Calculations on Ca3Pd2Au [P4/mmm, no. 123] with DFT-r2SCAN yield an ε_1 at 633 nm of -10 and an optical dielectric constant (imaginary part, 633 nm) of 6.6.

Calculations on LaScGa2Al2 [P-3m1, no. 164] with DFT-r2SCAN yield an ε_1 at 633 nm of -1.6 and an optical dielectric constant (imaginary part, 633 nm) of 22.

With DFT-r2SCAN, we obtain for Ti3MnRh2Al3 [P-62m, no. 189] an ε_1 at 633 nm of 17 and an optical dielectric constant (imaginary part, 633 nm) of 31.

With DFT-r2SCAN, we obtain for MgPd2Ag6 [C2/m] an ε_1 at 633 nm of -9.6 and an optical dielectric constant (imaginary part, 633 nm) of 6.3.

Calculations on Mg2Pt9Zn [P4/mmm, no. 123] with DFT-r2SCAN yield an ε_1 at 633 nm of -7.3 and an optical dielectric constant (imaginary part, 633 nm) of 24.

Calculations on Hf3Mn2Ni [P4/mmm, no. 123] with DFT-r2SCAN yield an ε_1 at 633 nm of 2.4 and an optical dielectric constant (imaginary part, 633 nm) of 18.

Calculations on Ta5GaP2 [I4/mcm, no. 140] with DFT-r2SCAN yield an ε_1 at 633 nm of 0.98 and an optical dielectric constant (imaginary part, 633 nm) of 23.

With DFT-r2SCAN, we obtain for HfNb2AlC2 [P63/mmc, no. 194] an ε_1 at 633 nm of 4.6 and an optical dielectric constant (imaginary part, 633 nm) of 20.

Calculations on BaCa2La [R3m, no. 160] with DFT-r2SCAN yield an ε_1 at 633 nm of -6.6 and an optical dielectric constant (imaginary part, 633 nm) of 15.

Calculations on LaNiSi [P213, no. 198] with DFT-r2SCAN yield an ε_1 at 633 nm of -4.5 and an optical dielectric constant (imaginary part, 633 nm) of 25.

Calculations on Sc3Zr2TaN6 [C2/m, no. 12] with DFT-r2SCAN yield an ε_1 at 633 nm of -8.2 and an optical dielectric constant (imaginary part, 633 nm) of 2.4.

Calculations on CaLa2YTe4 [P2/m, no. 10] with r2SCAN+rVV10 yield an ε_1 at 633 nm of 0.56 and an optical dielectric constant (imaginary part, 633 nm) of 3.0.

With DFT-r2SCAN, we obtain for ScMg2HfPd4 [R-3m, no. 166] an ε_1 at 633 nm of -3.0 and an optical dielectric constant (imaginary part, 633 nm) of 5.5.

Calculations on SrMg3Pd2 [P6/mmm, no. 191] with DFT-r2SCAN yield an ε_1 at 633 nm of -12 and an optical dielectric constant (imaginary part, 633 nm) of 5.3.

With DFT-r2SCAN, we obtain for HgCd3O4 [Pmn21, no. 31] an ε_1 at 633 nm of 4.1 and an optical dielectric constant (imaginary part, 633 nm) of 2.5.

Calculations on ZrIrIn5 [P4/mmm] with DFT-r2SCAN yield an ε_1 at 633 nm of 3.0 and an optical dielectric constant (imaginary part, 633 nm) of 21.

With DFT-r2SCAN, we obtain for YSc3C2Se2 [P3m1, no. 156] an ε_1 at 633 nm of 13 and an optical dielectric constant (imaginary part, 633 nm) of 9.9.

With DFT-r2SCAN, we obtain for Ba5Pd6Ge6 [Im-3m, no. 229] an ε_1 at 633 nm of 9.5 and an optical dielectric constant (imaginary part, 633 nm) of 13.

With DFT-r2SCAN, we obtain for RhGaGe [Ima2, no. 46] an ε_1 at 633 nm of -9.2 and an optical dielectric constant (imaginary part, 633 nm) of 16.

Calculations on Fr2ScTe3 [Cmcm, no. 63] with r2SCAN+rVV10 yield an ε_1 at 633 nm of 4.2 and an optical dielectric constant (imaginary part, 633 nm) of 0.85.

Calculations on CaY2CuAu2In3 [Amm2] with DFT-r2SCAN yield an ε_1 at 633 nm of -7.0 and an optical dielectric constant (imaginary part, 633 nm) of 21.

With DFT-r2SCAN, we obtain for PdAgZn2 [P2/m, no. 10] an ε_1 at 633 nm of -14 and an optical dielectric constant (imaginary part, 633 nm) of 4.6.

Calculations on ZrNiPtAl [F-43m, no. 216] with DFT-r2SCAN yield an ε_1 at 633 nm of 9.7 and an optical dielectric constant (imaginary part, 633 nm) of 14.

Calculations on Hf2ZnIn [P4/mmm, no. 123] with DFT-r2SCAN yield an ε_1 at 633 nm of 0.16 and an optical dielectric constant (imaginary part, 633 nm) of 16.